We ran r²SCAN on an aluminum–oxygen divacancy in rhombohedral perovskite lanthanum aluminate (charge-state-specific ground-state geometry) (remark: rough, as the host's stress is far from linear; the supercell may bias an open shell's anisotropy; not checked against measurements) and found that its lowest diagonal component of the elastic dipole tensor in its principal axes, for charge state -2 and a Fermi level at the valence band edge (positive if it swells the crystal) is 1.1 eV, its intermediate principal component of the defect elastic dipole in charge state -2, Fermi energy at the valence-band maximum, positive for a defect that expands the host is 7.9 eV and its largest elastic dipole eigenvalue at charge -2, Fermi energy at the valence-band maximum (positive if the lattice expands) is 8.2 eV.
We ran DD-r²SCAN on B on Ga's site next to Li on Ga's site in wurtzite GaN (P63mc) (in its lowest form at each charge) (remark: not checked against measurements) and found that its lowest diagonal component of the elastic dipole tensor in its principal axes, for charge state -2 and a Fermi level at the valence band edge (positive if it swells the crystal) is -17.6 eV, its intermediate principal component of the defect elastic dipole in charge state -2, Fermi energy at the valence-band maximum, positive for a defect that expands the host is -13.3 eV and its largest elastic dipole eigenvalue at charge -2, Fermi energy at the valence-band maximum (positive if the lattice expands) is -12.0 eV.
When interstitial H in rutile GeO2 (P42/mnm) (in its lowest form at each charge) is calculated with HSE (remark: not checked against measurements), the lowest diagonal component of the elastic dipole tensor in its principal axes, for charge state +1 and a Fermi level at the valence band edge (positive if it swells the crystal) is -1.6 eV, the intermediate principal component of the defect elastic dipole in charge state +1, Fermi energy at the valence-band maximum, positive for a defect that expands the host is 4.0 eV and the largest elastic dipole eigenvalue at charge +1, Fermi energy at the valence-band maximum (positive if the lattice expands) is 11.3 eV.
We ran r²SCAN on a tin-on-silicon substitution complexed with a silicon monovacancy in 4H-silicon carbide (P6_3mc) (in the lowest-energy configuration along its migration path) (remark: a rival form or path lies close; the supercell may bias an open shell's anisotropy; not checked against measurements) and found that its lowest diagonal component of the elastic dipole tensor in its principal axes, for charge state -2 and a Fermi level at the valence band edge (positive if it swells the crystal) is 13.7 eV, its intermediate principal component of the defect elastic dipole in charge state -2, Fermi energy at the valence-band maximum, positive for a defect that expands the host is 14.6 eV and its largest elastic dipole eigenvalue at charge -2, Fermi energy at the valence-band maximum (positive if the lattice expands) is 27.2 eV.
When boron in an interstitial position in zircon-type hafnium silicate (in the lowest-energy configuration along its migration path) is calculated with r²SCAN (remark: a rival form or path lies close; not checked against measurements), the lowest diagonal component of the elastic dipole tensor in its principal axes, for charge state -1 and a Fermi level at the valence band edge (positive if it swells the crystal) is 8.1 eV, the intermediate principal component of the defect elastic dipole in charge state -1, Fermi energy at the valence-band maximum, positive for a defect that expands the host is 20.8 eV and the largest elastic dipole eigenvalue at charge -1, Fermi energy at the valence-band maximum (positive if the lattice expands) is 31.2 eV.
When Sb on N's site in wurtzite AlN (P63mc) (in its lowest form at each charge) is calculated with DD-r²SCAN (remark: not checked against measurements), the lowest diagonal component of the elastic dipole tensor in its principal axes, for charge state +2 and a Fermi level at the valence band edge (positive if it swells the crystal) is 21.2 eV, the intermediate principal component of the defect elastic dipole in charge state +2, Fermi energy at the valence-band maximum, positive for a defect that expands the host is 28.7 eV and the largest elastic dipole eigenvalue at charge +2, Fermi energy at the valence-band maximum (positive if the lattice expands) is 35.9 eV.
We ran DD-r²SCAN on a rhodium-on-silicon substitution in β-silicon nitride (P6_3/m) (charge-state-specific ground-state geometry) (remark: the supercell may bias an open shell's anisotropy; not checked against measurements) and found that its lowest principal value of the force dipole tensor at defect charge q = 0 (positive when it dilates the crystal) is 1.2 eV, its intermediate eigenvalue of the elastic dipole tensor in charge state 0 (positive for lattice expansion) is 10.2 eV and its largest principal value of the elastic dipole tensor in charge state 0 (positive for lattice expansion) is 18.2 eV.
When hydrogen in an interstitial position in theta-alumina (in the lowest-energy configuration along its migration path) is calculated with HSE (remark: not checked against measurements), the lowest diagonal component of the elastic dipole tensor in its principal axes, for charge state -1 and a Fermi level at the valence band edge (positive if it swells the crystal) is 2.1 eV, the intermediate principal component of the defect elastic dipole in charge state -1, Fermi energy at the valence-band maximum, positive for a defect that expands the host is 6.6 eV and the largest elastic dipole eigenvalue at charge -1, Fermi energy at the valence-band maximum (positive if the lattice expands) is 12.4 eV.
When a zirconium-on-copper substitution in theta-copper dialuminide is calculated with GGA-PBEsol (remark: not checked against measurements), the minimum principal component of the elastic dipole tensor (positive = expansive) is 2.8 eV, the intermediate principal elastic dipole component (sign convention: positive = expansive) is 12.9 eV and the maximum eigenvalue of the elastic dipole tensor Pij (positive = expansive) is 22.1 eV.
We ran DD-r²SCAN on an iridium-on-silicon substitution in zinc-blende Si0.5Ge0.5 (chemically ordered alloy, most stable configuration at every charge state) (remark: not checked against measurements) and found that its lowest principal value of the force dipole tensor at defect charge q = 0 (positive when it dilates the crystal) is -2.9 eV, its intermediate eigenvalue of the elastic dipole tensor in charge state 0 (positive for lattice expansion) is -2.4 eV and its largest principal value of the elastic dipole tensor in charge state 0 (positive for lattice expansion) is 5.1 eV.
When hydrogen in an interstitial position in A-lanthanum oxide (charge-state-specific ground-state geometry) is calculated with DD-r²SCAN (remark: not checked against measurements), the lowest diagonal component of the elastic dipole tensor in its principal axes, for charge state +1 and a Fermi level at the valence band edge (positive if it swells the crystal) is 1.9 eV, the intermediate principal component of the defect elastic dipole in charge state +1, Fermi energy at the valence-band maximum, positive for a defect that expands the host is 4.3 eV and the largest elastic dipole eigenvalue at charge +1, Fermi energy at the valence-band maximum (positive if the lattice expands) is 8.4 eV.
We ran HSE on a lithium-on-zirconium substitution in monoclinic zirconia (P2_1/c) (charge-state-specific ground-state geometry) (remark: not checked against measurements) and found that its lowest diagonal component of the elastic dipole tensor in its principal axes, for charge state -1 and a Fermi level at the valence band edge (positive if it swells the crystal) is -7.0 eV, its intermediate principal component of the defect elastic dipole in charge state -1, Fermi energy at the valence-band maximum, positive for a defect that expands the host is -2.8 eV and its largest elastic dipole eigenvalue at charge -1, Fermi energy at the valence-band maximum (positive if the lattice expands) is 8.5 eV.